{"compound": "Sc6 Si1 Sn2 Te3", "space_group": "#12", "system": "at 1.5 GPa", "method": "HSEsol+SOC", "volume per atom [Å³ per atom]": 23.5}
{"compound": "In3GaN3Sb", "space_group": "Pm", "method": "PET-MAD-S 1.6 (machine-learned potential)", "volume per atom [Å³ per atom]": 18.8}
{"compound": "ScZrW4", "space_group": "F-43m", "method": "r2SCAN", "volume per atom [Å³ per atom]": 18.4}
{"compound": "Cd6 S5 Se1", "space_group": "#164", "method": "MACE-MPA-0 (machine-learned potential)", "volume per atom [Å³ per atom]": 21.3}
{"compound": "Ge1 K1 P1", "space_group": "#156", "method": "r2SCAN", "volume per atom [Å³ per atom]": 25.2}
{"compound": "Be4 Cs1 P3", "space_group": "#123", "system": "+1% uniaxial strain along [100]", "method": "r2SCAN", "volume per atom [Å³ per atom]": 17.2}
{"compound": "Cd1 Se2 Zn1", "space_group": "#160", "system": "-1% biaxial strain in the (0001) plane", "method": "SevenNet-l3i5 (machine-learned potential)", "volume per atom [Å³ per atom]": 26.4}
{"compound": "Ga4 N5 Sc1", "space_group": "#87", "method": "PET-MAD-S 1.6 (machine-learned potential)", "volume per atom [Å³ per atom]": 9.7}